Formula & System & Functional & Remark & log10(net TOF / s⁻¹) at 150 °C, without competing reactions & log10(net TOF / s⁻¹) at 250 °C, without competing reactions & log10(net TOF / s⁻¹) at 350 °C, without competing reactions & log10(net TOF / s⁻¹) at 450 °C, without competing reactions \\
\hline
amorphous Al2O3 with 7.2 OH per nm², carrying the product of O-H* + Mo(NtBu)2(NMe2)2 → O-Mo(NtBu)2(NMe2)* + HNMe2 & reaction Mo(NtBu)2(NMe2)* + H2 → MoH(NtBu)(NHtBu)(NMe2)*, 2.22 nm² cell, gas at 10 Pa & transition-state theory on HSE06-D3(BJ)//r2SCAN+rVV10 & not checked against measurements; one patch of a glass that a learned potential made; the precursor's own reaction is doubtful; the product can fall back, so it assumes a further step that takes 1 s; the slab has a lower form; with estimated vibrations & -17.7 & -13.9 & -12.6 & -12.5 \\